{"formula": "non-crystalline In2O3", "case": "O atom (bonded to 4 In; 3.90 Å from the defect) at an O vacancy holding one H (charge -1; as H on metal; the missing O was bonded to 3 In; nearest metals In at 1.4 Å, In at 1.9 Å, In at 2.3 Å, In at 3.1 Å and In at 3.8 Å)", "xc": "r2SCAN", "remark": "not checked against measurements; a learned potential made the glass; metals trap two of the electrons, and in HSE06 such forms are almost never as stable as charge +1; without the cell's charged background, about 0.2 eV higher per unit of positive charge; with the core hole its sign may differ", "initial-state ΔBE(O 1s) vs. the O mean in the defect-free film [eV]": 0.30, "initial-state O 1s core-level shift (CLS) from the same atom's binding energy in the pristine structure [eV]": 0.06}
{"formula": "amorphous InGaZnO4 surface model (OH coverage = 6.9 nm⁻²)", "case": "band of the O-H stretch of weakly hydrogen-bonded OH bonded to Ga (one mode per cell), simulation cell of 1.2 nm²", "xc": "rev-vdW-DF2", "remark": "not checked against measurements; one small patch, and a learned potential made the glass", "absolute IR intensity A per cell (E-field perpendicular to the surface) [km/mol]": 5.9}